Simulation summary

formula & symmetry & functional & density [g/cm³] & energy above competing phases [meV/atom] & cohesive energy [eV/atom] \\
\hline
strontium nitride bromide (Sr2NBr) & #166 & r2SCAN & 4.55 & -109 & 3.95 \\